Computed values

With HSE06, we obtain for Al2BiSbTe4 (space group P2/m) a density of states within about 0.2 eV of the Fermi level of 0.373 states/eV per atom.

Calculations on Hf4InGeN2 (space group P-6m2) (in the Hf4InSnN2 lattice) with r2SCAN+SOC yield a density of states within about 0.2 eV of the Fermi level of 0.363 states/eV per atom.

With LDA, we obtain for TaCu6Al (space group P4/mmm) (in the TaPd6Al lattice) a density of states within about 0.2 eV of the Fermi level of 0.663 states/eV per atom.

With HSE12s+SOC, we obtain for RhCu2Al4 (space group Cmmm) a density of states within about 0.2 eV of the Fermi level of 0.210 states/eV per atom.